Simulation summary

[RPBE//r2SCAN+rVV10] Cl-covered monoclinic HfO2(-111), 9.2 Cl atoms/nm², ligand transfer Cl* + Zn(C2H5)2 → C2H5* + ZnCl(C2H5), which hands C2H5 to a top Hf atom (originally bonded to 4 O and 3 Cl), 1.31 nm² cell (remark: not checked against measurements; a far lower form of the product probably exists; includes the strain of a crowded layer; the product has a lower form): net reaction energy including product desorption, relative to the separated reactants = 0.75 eV
[optB88-vdW//rev-vdW-DF2] reaction Al(acac)Cl* → AlCl* + acac* on Al-terminated Ni2Al3(10-11), acac: acetylacetonate (remark: this method puts whole depositions too far uphill): reaction energy E_rxn, non-interacting separate adsorbates = 0.26 eV
[r2SCAN+rVV10//rev-vdW-DF2] WO2* → WO* + O* on Si-terminated tetragonal WSi2(112) with 12.1 O/nm² preadsorbed, 1.24 nm² cell (remark: this method puts whole depositions too far uphill; the surface itself rearranges; the layer rearranges into a higher form than its reference, and a lower one may exist; an adsorbed state may be short-lived; may include a further rebuilding of the surface): reaction energy E_rxn, non-interacting separate adsorbates = 1.27 eV
[r2SCAN+rVV10//rev-vdW-DF2] the reaction cyclo[C(CH2CH2)CHCHCHCH]* + O* → cyclo[C(CH2CH)CHCHCHCH]* + OH* on Ir(100) (remark: not checked against measurements): reaction energy E_rxn, non-interacting separate adsorbates = -0.62 eV
[RPBE//rev-vdW-DF2] bond-breaking step that turns adsorbed AlCl3F into adsorbed AlCl3 plus fluorine adatom on Al/Ru-terminated RuAl(110) (remark: this method puts whole depositions too far uphill): reaction energy E_rxn, non-interacting separate adsorbates = 0.41 eV
[RPBE//rev-vdW-DF2] RhO(CH2CHCHCH2)(ads) → Rh(CH2CHCHCH2)(ads) + O(ads) on the Rh(100) surface (remark: this method puts whole depositions too far uphill): reaction energy E_rxn, non-interacting separate adsorbates = -0.18 eV
[r2SCAN+rVV10] borosilicate glass (BSG) with 4 B atoms per 15 Si atoms (Si30B8O72 cell), reaction B-O + H2 → B-H + H-O of one molecule with one B-O bond, lowest found in a search over such bonds (remark: this method missed its lab check on reaction energies; the glass is a bond-switching model): reaction energy relative to the gas-phase molecule and the pristine glass (negative = exothermic) = 0.36 eV
[RPBE//rev-vdW-DF2] the reaction H2* → 2 H* on Si-terminated Mo3Si(110) precovered with 8.9 Cl per nm², 1.35 nm² cell (remark: not checked against measurements): reaction energy E_rxn, non-interacting separate adsorbates = -0.23 eV
[rev-vdW-DF2//r2SCAN+rVV10] clean Si(001)-(2×1) apart from the reaction site, reaction CH3* + H* → CH4(g) (recombinative desorption) at facing atoms of two dimer rows (Ge-CH3 and Ge-H), 2.36 nm² cell (remark: not checked against measurements; a bare dimer is flat rather than buckled in some state; a state with two lone dangling bonds may have a lower, spin-polarized form): reaction energy to the separated products = 0.30 eV
[RPBE//rev-vdW-DF2] reaction Ni(CH2CHCH2)(Cp)* + O* → Ni(CH2CHCH2)* + cyclo[CH(O)CHCHCHCH]* on Ni(111) (remark: this method puts whole depositions too far uphill): reaction energy E_rxn, non-interacting separate adsorbates = -0.23 eV
[r2SCAN+rVV10//rev-vdW-DF2] reaction NH3* + I* → NH2* + HI* on Sc/Si-terminated ScSi(010) (axes c < a < b) (remark: not checked against measurements): reaction energy E_rxn, non-interacting separate adsorbates = 1.84 eV
[r2SCAN+rVV10] otherwise clean AlN(10-10), reaction Ga(CH3)2* → GaCH3* + CH3* (decomposition of an adsorbed fragment; the group's CH3 moves to a surface Al atom that is three or more bonds from its site, and its Ga atom bonds to a surface N atom that is two bonds from its site) at two bonded surface atoms (Al-H and N-Ga(CH3)2), 1.23 nm² cell (remark: not checked against measurements): energy of the products relative to the reactants = -0.03 eV, ΔE_r to the product at the lowest-energy site found = -0.20 eV
[rev-vdW-DF2 on r2SCAN+rVV10 geometries] amorphous HfSiO4, reaction Si-O + CH3OH → Si-OCH3 + H-O of one molecule with one Si-O bond, at one 1.59 Å bond picked for a low product, with the attacked Si bonded to 4 O, and the leaving O to 1 Si and 1 Hf at an angle of 103° to the bond (remark: the same calculation in r2SCAN+rVV10 missed its lab check on reaction energies; a learned potential made the glass; other bonds change too; the search is unsure in glasses with a metal): reaction energy relative to the gas-phase molecule and the pristine glass (negative = exothermic) = -0.76 eV
[optB88-vdW//rev-vdW-DF2] the reaction HMe-amd* → Me-amd* + H* on Co/Si-terminated CoSi2(110), HMe-amd: N,N'-dimethylacetamidine, Me-amd: N,N'-dimethylacetamidinate (remark: not checked against measurements): reaction energy E_rxn, non-interacting separate adsorbates = -0.19 eV
[RPBE//rev-vdW-DF2] the reaction Al(CH3CH(CH2)CH3)2(CH3O)* → Al(CH3CH(CH2)CH3)(CH3O)* + CH3CH(CH2)CH3* on Al-terminated D023-ZrAl3(110) (remark: this method puts whole depositions too far uphill): reaction energy E_rxn, non-interacting separate adsorbates = -0.49 eV
[RPBE//rev-vdW-DF2] the reaction CH3CH2I* → CH3CHI* + H* on Ru(0001) precovered with 2.9 PF3 per nm², 1.02 nm² cell (remark: not checked against measurements; an adsorbed state may be short-lived): reaction energy E_rxn, non-interacting separate adsorbates = 1.86 eV
[RPBE//rev-vdW-DF2] elementary step *SiCl2I → *SiCl2 + *I on tetragonal-phase MoSi2(110) with mixed Mo/Si termination (remark: not checked against measurements): reaction energy E_rxn, non-interacting separate adsorbates = -0.16 eV
[rev-vdW-DF2 on r2SCAN+rVV10 geometries] a-Nb2O5, reaction Nb-O + CH3OH → Nb-OCH3 + H-O of one molecule with one Nb-O bond, at one 2.05 Å bond picked for a low transition state, with the attacked Nb bonded to 6 O, and the leaving O to 2 Nb at an angle of 135° to the bond (remark: the same calculation in r2SCAN+rVV10 missed its lab check on reaction energies; a learned potential made the glass; the search is unsure in glasses with a metal; the attacked bond doesn't fully break): reaction energy relative to the gas-phase molecule and the pristine glass (negative = exothermic) = 0.09 eV
[rev-vdW-DF2 on r2SCAN+rVV10 geometries] Si52N56H16 model of Si-rich a-SiN:H with 13% hydrogen content, reaction Si-Si + H2 → Si-H + H-Si of one molecule with one Si-Si bond, mean over 3 typical bonds (remark: the same calculation in r2SCAN+rVV10 missed its lab check on reaction energies; the glass is a bond-switching model): reaction energy relative to the gas-phase molecule and the pristine glass (negative = exothermic) = 0.36 eV
[optB88-vdW//rev-vdW-DF2] the reaction SiCl2OCH(CH3)2* → CH3CH(CH3)O* + SiCl2* on Si/Ti-terminated Ti5Si3(0001) (remark: not checked against measurements; the program warned about an electronic state): reaction energy E_rxn, non-interacting separate adsorbates = -1.15 eV
[rev-vdW-DF2 on r2SCAN+rVV10 geometries] a-GeSe, reaction Ge-Ge + H2O → Ge-OH + H-Ge of one molecule with one Ge-Ge bond, at one 2.56 Å bond picked as typical, with the attacked Ge bonded to 1 Se and 2 Ge, and the leaving Ge to 1 Se and 3 Ge at angles of 98°, 128° and 132° to the bond (remark: the same calculation in r2SCAN+rVV10 missed its lab check on reaction energies; a learned potential made the glass; the attacked bond doesn't fully break; includes a lasting rearrangement of the glass): reaction energy relative to the gas-phase molecule and the pristine glass (negative = exothermic) = 0.71 eV
[PBE0-D3(BJ) on r2SCAN+rVV10 geometries] a-Ga2O3, reaction Ga-O + HCl → Ga-Cl + H-O of one molecule with one Ga-O bond, at one 1.84 Å bond picked for a low transition state, with the attacked Ga bonded to 4 O, and the leaving O to 3 Ga at angles of 94° and 118° to the bond (remark: the same calculation in r2SCAN+rVV10 missed its lab check on reaction energies; a learned potential made the glass; other bonds change too; the search is unsure in glasses with a metal; the molecule splits at another bond first; the attacked bond doesn't fully break): reaction energy relative to the gas-phase molecule and the pristine glass (negative = exothermic) = -0.48 eV
[r2SCAN+rVV10] a-LaAlO3, reaction Al-O + NH3 → Al-NH2 + H-O of one molecule with one Al-O bond, at one 1.79 Å bond picked as typical, with the attacked Al bonded to 4 O, and the leaving O to 2 Al and 1 La at angles of 93° and 126° to the bond (remark: this method missed its lab check on reaction energies; a learned potential made the glass; other bonds change too; the search is unsure in glasses with a metal; the attacked bond doesn't fully break; includes a lasting rearrangement of the glass): reaction energy relative to the gas-phase molecule and the pristine glass (negative = exothermic) = 1.14 eV
[r2SCAN+rVV10//rev-vdW-DF2] reaction Al(N(CH3)2)2(iPr-amd)* → Al(N(CH3)2)2* + iPr-amd* on Al-terminated NiAl(100), iPr-amd: N,N'-diisopropylacetamidinate (remark: this method puts whole depositions too far uphill): reaction energy E_rxn, non-interacting separate adsorbates = -1.01 eV
[rev-vdW-DF2 on r2SCAN+rVV10 geometries] a-SrTiO3, reaction Sr-O + HF → Sr-F + H-O of one molecule with one Sr-O bond, lowest found in a search over such bonds (remark: the same calculation in r2SCAN+rVV10 missed its lab check on reaction energies; a learned potential made the glass; the search is unsure in glasses with a metal; the attacked bond doesn't fully break): reaction energy relative to the gas-phase molecule and the pristine glass (negative = exothermic) = -1.89 eV
[rev-vdW-DF2] reaction C2* → 2 C* on Si-terminated HfSi(210) (axes b < c < a) (remark: not checked against measurements; the surface itself rearranges): reaction energy E_rxn, non-interacting separate adsorbates = 0.84 eV
[r2SCAN+rVV10] bare anatase TiO2 (001) slab, etch step F2(g) → F (on 1 O and 2 Ti) + F (on 1 Ti), with the surface's Ti-O parted (F2 breaking its F-F bond), 1.28 nm² cell (remark: not checked against measurements; the surface is metastable, as it has a lower form): ΔE from the separated reactants to the product = -3.67 eV
[PBE0-D3(BJ) on r2SCAN+rVV10 geometries] Si30C10O55H30 model of organosilicate glass (SiCOH) with a methyl-to-silicon ratio of 1:3, reaction Si-CH3 + HBr → Si-Br + CH4 of one molecule with one Si-CH3 bond, at one 1.83 Å bond picked for a low transition state, with the attacked Si bonded to 3 O and 1 C, and the leaving C to 3 H and 1 Si at angles of 110°, 110° and 112° to the bond (remark: the same calculation in r2SCAN+rVV10 missed its lab check on reaction energies; the glass is a bond-switching model): reaction energy E_rxn (w.r.t. the isolated molecule and bare glass, by-product outgassed, negative if downhill) = -0.91 eV
[RPBE//rev-vdW-DF2] the reaction SiHCl3* → SiHCl2* + Cl* on Si-terminated C54-TiSi2(111) precovered with 4.4 CH3CH(CH3)O per nm², 1.36 nm² cell (remark: not checked against measurements; the surface itself rearranges; the layer rearranges into a lower form than its reference; the layer rearranges into a higher form than its reference, and a lower one may exist; an adsorbed state may be short-lived; the layer has a lower arrangement that the search missed; the search may have missed a lower arrangement of the layer): reaction energy E_rxn, non-interacting separate adsorbates = 2.13 eV
[r2SCAN on r2SCAN+rVV10 geometries] a-WO3, reaction W-O + HBr → W-Br + H-O of one molecule with one W-O bond, mean over 2 typical bonds (remark: the same calculation in r2SCAN+rVV10 missed its lab check on reaction energies; a learned potential made the glass; its cells are open ones, with large voids; the search is unsure in glasses with a metal; many such bonds gave no path; at some sites the attacked bond doesn't fully break): reaction energy relative to the gas-phase molecule and the pristine glass (negative = exothermic) = -0.04 eV
[r2SCAN+rVV10] a-Si2N2O slab carrying 1.7 NH2, 3.4 OH and 3.4 NH per nm² of surface, etch step (*NH)2(*O)Si(OH) + H2O(g) + H2O(g) → (*NH)2Si(OH)2 + *OH + H2O(g) (H2O breaking the Si-O back bond, with a second H2O as the proton's relay), at the Si that starts bonded to O at 1.62, O at 1.66, N at 1.70 and N at 1.73 Å, whose 1.66 Å bond breaks, 1.18 nm² cell (remark: not checked against measurements; its edge-sharing tetrahedra may be unusually reactive; one patch of a glass that a learned potential made; one site of one small amorphous model; the surface is metastable, as it has a lower form): energy of the separated products relative to the separated reactants = -0.48 eV, E(adsorbed products) − E(separated reactants) = -1.11 eV, desorption energy of the gas-phase product = 0.63 eV
[HSE06-D3(BJ)//r2SCAN+rVV10] hydroxylated α-Al2O3(0001), with 15.3 bridging OH per nm², reaction O-H* + InMe2(dmp) → O-InMe(dmp)* + CH4 (first ligand exchange; dmp = 3-dimethylaminopropyl), 1.37 nm² cell (remark: not checked against measurements): energy of the separated products relative to the separated reactants = -1.39 eV, ΔE from infinitely separated reactants to infinitely separated products for the best of the sites tested = -1.46 eV, ΔE_rxn from separated reactants to products still adsorbed on the surface = -1.64 eV, gaseous product desorption energy = 0.25 eV